Within HSE06, SbTe5 in P2/m, no. 10 (biaxially strained by +2% in the (001) plane) is found to have a calculated energy gap of 0.0 eV.
Within r2SCAN+SOC, HfAuCu4 in F-43m is found to have an average DOS within approximately ±0.2 eV of the Fermi level of 0.500 states/eV per atom.
CrRh2 in Immm, no. 71 was studied in HSE06 (remark: not the ground state; doubtful), where its formation energy per atom equals 0.4 eV per atom.
AlB4N5 in Imm2, no. 44 (P = 3 GPa) was studied in GFN1-xTB (tight binding), where its cell volume per atom equals 7 A^3/atom.
ordered Cd0.25Hg0.75Se0.25Te0.75 in R3m, no. 160 was studied in WC, where its calculated energy gap equals 0.0 eV.
Within r2SCAN, Ca4Al3CoO10 in C2 is found to have a formation energy per atom of -3.0 eV per atom.
Within HSE06, MnFe2Pt in I4/mmm (remark: not the ground state) is found to have a formation energy per atom of -0.3 eV per atom.
Na4ZnAsP in R3m was studied in PBEsol, where its formation energy per atom equals -0.4 eV per atom.
CsMgAgTe2 in I-4m2, no. 119 was studied in LDA, where its cell volume per atom equals 31 A^3/atom.
Within PBEsol, BeCd4SeTe4 in R3m, no. 160 (remark: without LO-TO splitting) is found to have a highest phonon wavenumber at q = 0 (without LO–TO splitting) of 462 cm⁻¹.
Nb5Si in Cmmm, no. 65 was studied in r2SCAN, where its average DOS within approximately ±0.2 eV of the Fermi level equals 0.747 states/eV per atom, its Drude plasma energy ħω_p averaged over directions equals 3.718 eV and its direction-averaged ρλ equals 13.96 10⁻¹⁶ Ω m².
Within HSE06, ordered Ge0.5Si0.5C in P-4m2, no. 115 (+3% (001) biaxial strain, out-of-plane dimension fixed) is found to have a calculated energy gap of 2.5 eV.